* gas-phase dissociative electron attachment e⁻ + PCl2(NHMe) → PCl2⁻ + NHMe: B2GP-PLYP-D3(BJ)//ωB97X-D3(BJ) (remark: not checked against measurements) thermochemical reaction threshold ΔE(0 K) 1.75 eV
* gas-phase dissociative ionization e⁻ + PH2(SiMe3) → PH2⁺ + SiMe3 + 2 e⁻: ωB97M-V//ωB97X-D3(BJ) (remark: not checked against measurements) thermochemical reaction threshold ΔE(0 K) 12.97 eV